DFT results

When Ag3 Pd1 (space group Pm-3m, No. 221) is calculated with r2SCAN meta-GGA, the calculated density is 10.76 g/cc, the mean NN distance is 2.863 Å, the unit-cell parameter a is 4.049 Å and the mean Pd-site bond distance (CN = 12) is 2.863 Å.
We ran r2SCAN meta-GGA on Bi2 Cd2 Mg1 (space group P-3m1, No. 164) and found that its calculated density is 7.767 g/cc, its mean NN distance is 3.033 Å, its unit-cell parameter a is 4.659 Å, its cell parameter along the c axis is 7.588 Å and its mean Bi-site bond distance (CN = 7) is 3.066 Å.
When Nb4S5Se3 (space group P3m1) is calculated with rVV10, the calculated density is 5.010 g/cc, the mean NN distance is 2.549 Å, the unit-cell parameter a is 3.423 Å, the cell parameter along the c axis is 25.12 Å and the mean Nb-site bond distance (CN = 6) is 2.556 Å.
When Au1 Cu1 Zr2 (space group P4/mmm, No. 123) is calculated with GGA-PBEsol, the calculated density is 10.16 g/cc, the mean NN distance is 2.843 Å, the unit-cell parameter a is 3.362 Å, the cell parameter along the c axis is 6.402 Å and the mean Cu-site bond distance (CN = 12) is 2.973 Å.